Computed values

When RuPtP (F-43m, #216) is calculated with PET-OMat-S (machine-learned potential), the volume is 14.7 Å³ per atom.
We ran PBEsol on WMn2Al (P4/mmm, #123) (in the unit cell of WMn2In) and found that its net magnetic moment is 0.20 μB per atom.
We ran rev-vdW-DF2 on WV2S2Se4 (Cm, #8) and found that its density of states within about 0.2 eV of the Fermi level is 0.508 states/eV per atom.
We ran LDA on BaPbAsCl (Pmm2, #25) (remark: doubtful) and found that its mean Fermi velocity is 3.928 10⁵ m/s.
We ran revTPSS on ZrNb3Co (R3m) and found that its density of states within about 0.2 eV of the Fermi level is 0.994 states/eV per atom.
We ran PBEsol on Bi (Pnma, #62) and found that its lattice constant a is 6.376 Å, its lattice constant b is 4.596 Å, its lattice constant c is 4.536 Å, its density is 10.44 g/cm³, its mean distance to the nearest neighbour is 3.212 Å and its shortest distance from Bi to its first shell of neighbours is 3.212 Å. Experimentally, Bi (native bismuth, R-3m) has a density of 9.8 g/cm³.
When alpha-CF4 (P = 3 GPa) is calculated with HSE06+D3, the mean electron effective mass is 0.64 electron masses.
When In6AlSb7 (R3) is calculated with HSE06, the calculated band gap is 0.56 eV.